Calculated properties

amorphous InGaZnO4 (cooled at 3 K/ps), In atom (bonded to 5 O at 2.05 to 2.26 Å), defect-free, quenched sample 3 / r²SCAN with semicore states (remark: such values missed their lab check, which had only other elements; a learned potential made the glass) / QCC C_Q for In-115: 164 MHz